Simulation summary

Formula; System; Theory; Remark; Result
AlN; complex of a B-for-Al substitution and a C-for-N substitution, charge +2, spin 1/2, about Cs symmetry, nucleus: Al with 4 N at 1.88 to 1.93 Å, 4.97 Å from the atom with the most spin, mean of 2 alike; r2SCAN on HSE06 geometries; the sign means little, as η is near 1; quadrupole coupling eQVzz/h of ²⁷Al 2.33 MHz
corundum (Al2O3); complex of a La-for-Al substitution and interstitial Cu, charge +3, spin 1, about C1 symmetry, nucleus: Al with 6 O at 1.80 to 1.98 Å and 1 Cu at 2.27 Å, 2.27 Å from the atom with the most spin; DFT-HSE06; -; "quadrupole coupling eQVzz/h of ²⁷Al -1.04 MHz; field-gradient asymmetry η 0.40; net spin on the atom (in its Voronoi cell) -0.007 electrons; net s spin on the atom (in its PAW sphere) -0.001 electrons; net p spin on the atom (in its PAW sphere) -0.002 electrons; net d spin on the atom (in its PAW sphere) -0.001 electrons"